Simulation summary

[MACE-MPA-0 (machine-learned potential)] ordered Cs2Na0.5Li0.5CoF6 [#160] (remark: doubtful: the cell and its end members may not have kept one structure): enthalpy of mixing ΔH_mix from the R-3m end members Cs2NaCoF6 and Cs2LiCoF6 = 0.032 meV/atom